DFT results

crystal & system & functional & remark & O K-edge absorption cross section at the 1st of 4 peaks [Mb] & σ$_{peak}$ (O K-edge, 2nd of 4 peaks) [Mb] & O K-edge absorption cross section at the 3rd of 4 peaks [Mb] & O K-edge XAS intensity at the top of peak 4 of 4 (as a cross section) [Mb] \\
\hline
amorphous form of InGaZnO$_4$ & O atom (neighbours In at 2.10 Å (which has 5 O), In at 2.22 Å (6 O), In at 2.24 Å (5 O), In at 2.39 Å (6 O)), non-defective cell, melt-quench realization 2, spectrum broadened by 1 eV, photon energies calibrated using the experimental ZnO peak & r²SCAN with half a core hole & not checked against measurements; a learned potential made the glass & 1.59 & 0.76 & 0.88 & 0.38 \\